HSE06 hybrid DFT gives the (112) facet of MgBeSn$_{2}$P$_{4}$ (I-4, no. 82) (terminated by 2 P (out of 3 P), with MgBeSn$_{2}$ beneath, from the bulk band edges) an electron affinity of 4.07 eV.

r²SCAN with HSE06 band edges gives the H interstitial (H$_{\mathrm{i}}$) in rubidium lithium molybdate (Cc, no. 9) a transition level above valence band (+1/0) of 4.12 eV, a transition level below conduction band (+1/0) of 2.01 eV, a transition level above valence band (0/-1) of 4.80 eV and a transition level below conduction band (0/-1) of 1.34 eV.

r²SCAN+rVV10 with HSE06 band edges predicts that Li at the Cd position (Li$_{\mathrm{Cd}}$) in MgCdZn$_{2}$Se$_{4}$ (I-42m, no. 121) (at the chemical potential limit most favorable to the defect) (remark: further charges may be stable) has a formation energy with Fermi level in mid gap of 0.18 eV.

r2SCAN meta-GGA gives the (100) facet of A15 Zr$_{3}$Au (terminated by half a layer of Zr, with Zr$_{2}$Au beneath) a surface energy of 1.87 J/m².

HSE06 hybrid DFT predicts that Pm at the Sr position (Pm$_{\mathrm{Sr}}$) in Sr$_{4}$Cu$_{2}$O$_{7}$ (P2$_{1}$/c, no. 14) (4e site (0.29, 0.22, 0.21)) (remark: further charges may be stable; 4f levels left out) has a transition level above valence band (+1/0) of 1.61 eV and a transition level below conduction band (+1/0) of 0.57 eV.

HSE06 hybrid DFT predicts that the (100) facet of Mg$_{6}$MnS$_{8}$ (Fm-3m, no. 225) (S-terminated, with Mg$_{4}$S$_{2}$ beneath, from the bulk band edges) has an electron affinity of 4.66 eV.

r²SCAN+rVV10 with HSE06 band edges predicts that a Ba interstitial (Ba$_{\mathrm{i}}$) in rock salt barium sulfide (remark: further charges may be stable) has a unpaired electrons (charge +2) of 0.00 and a unpaired electrons (charge +1) of 1.

r²SCAN+rVV10 with HSE06 band edges gives a Te monovacancy (V$_{\mathrm{Te}}$) in ordered ZnTe$_{0.5}$Se$_{0.5}$ (R3m, no. 160) (at the chemical potential limit most favorable to the defect) a formation energy with Fermi level in mid gap of 2.02 eV.

r²SCAN with HSE06 band edges predicts that a Mg antisite on the Te site (Mg$_{\mathrm{Te}}$) in magnesium orthotellurate (R3, no. 146) (remark: further charges may be stable) has a unpaired electrons (charge -2) of 2, a unpaired electrons (charge -3) of 1 and a unpaired electrons (charge -4) of 0.00.

r2SCAN meta-GGA predicts that the (001) facet of FePd$_{3}$Pt$_{4}$ (I4/mmm, no. 139) (terminated by 2 Pd, with 2 Pt beneath) has a work function of 5.04 eV.

r2SCAN meta-GGA gives the dilute limit of Rh doping in hexagonal tantalum disilicide (remark: it replaces Ta) a heat of solution at saturation of 1.40 eV, a change of volume of -3.7 Å³ per solute atom and a strongest binding with a neighbouring vacancy of 0.74 eV.

DD-RSH-CAM gives a Cu monovacancy (V$_{\mathrm{Cu}}$) in wurtzite-stannite Cu$_{2}$CdSiSe$_{4}$ a transition level above valence band (0/-1) of 0.07 eV and a transition level below conduction band (0/-1) of 2.06 eV.

r2SCAN meta-GGA gives the (100) surface of Sc4C5 (Pbam) (ending in Sc over C) an outer atoms move out from slab middle (Sc) of -0.04 Å.

r2SCAN meta-GGA predicts that dilute N at the P position (N$_{\mathrm{P}}$) in niobium phosphide (I4$_{1}$md, no. 109) (remark: with a chemical potential of -1.6 eV for the replaced atom) has a heat of solution from its element of -0.22 eV.

r²SCAN+U predicts that 6H-BaFeO3 (P63/mmc) has an energy of formation of -2.19 eV per atom.

HSE06 hybrid DFT gives MnHfSe$_{3}$ (Ama2, no. 40) a theoretical layer band gap of 1.70 eV.

r2SCAN meta-GGA predicts that the (0001) facet of Ba$_{5}$Ga$_{5}$Sn (P-6m2, no. 187) (terminated by half a layer of Ba, with BaGa beneath and, on the other side, terminated by half a layer of Ba, with BaSn beneath) has a mean surface energy of 0.53 J/m² and a mean tensile surface stress averaged over directions of 0.7 N/m.

r²SCAN+rVV10 gives the (100) facet of In$_{4}$(P$_{2}$S$_{6}$)$_{3}$ (P2$_{1}$/c, no. 14) (terminated by 9 S, with 3 P beneath, from the bulk band edges) an ionization potential of 6.45 eV.

HSE06 hybrid DFT gives Mo at the vanadium position (Mo$_{\mathrm{V}}$) in BaAg$_{2}$MgV$_{2}$O$_{8}$ (P-3, no. 147) a transition level above valence band (+1/0) of 3.37 eV, a transition level below conduction band (+1/0) of 1.06 eV, a transition level above valence band (0/-1) of 3.91 eV and a transition level below conduction band (0/-1) of 0.52 eV.

r2SCAN meta-GGA gives the (111) facet of Sm$_{3}$Tl$_{5}$ (Cmcm, no. 63) (Sm-terminated, with Sm and 2 Tl beneath) an outer atoms move out from slab middle (Sm) of -0.29 Å.

HSE06 hybrid DFT predicts that a complex of a C substitutional and a Sn substitutional (C$_{\mathrm{Si}}$–Sn$_{\mathrm{Si}}$) in diamond cubic silicon (Fd-3m, no. 227) has a net spin moment (charge 0) of 0 μB.

r²SCAN with HSE06 band edges gives interstitial O in Sr2ZrO4 (Pbam) (remark: further charges may be stable) a unpaired electrons (charge +1) of 1, a unpaired electrons (charge 0) of 0.00 and a unpaired electrons (charge -2) of 0.00.

r2SCAN meta-GGA gives the (10-10) facet of trigonal chromium(III) sulfide (Cr$_{3}$S$_{4}$-terminated, with Cr$_{2}$S$_{4}$ beneath) a filled surface states above valence top of 0.46 eV and a tensile surface stress averaged over directions of 0.2 N/m.

r²SCAN+rVV10 with HSE06 band edges gives S at the Se position (S$_{\mathrm{Se}}$) in InSiSe$_{3}$ (P-31m, no. 162) (at the chemical potential limit most favorable to the defect) a formation energy with Fermi level in mid gap of 0.10 eV.